## cubic Laves phase yttrium dialuminide
DFT (PBEsol) results
resistivity ρ at 300 K: 34.5 μΩ cm

## Y3CuO (space group Pnma)
r2SCAN meta-GGA results
volume: 20.4 Å^3/atom